Li2BeI4 (space group Pnma) by r²SCAN+rVV10 -> theoretical density 4.28 g/cm3, energy relative to competing phases 2 meV per atom, atomization energy per atom 2.91 eV atom⁻¹
LuGaO3 (space group P63cm) by r²SCAN -> theoretical density 8.23 g/cm3, energy relative to competing phases 12 meV per atom, atomization energy per atom 6.13 eV atom⁻¹; vs expt.: LuGaO3 (phase not stated): density 8.8 g/cm³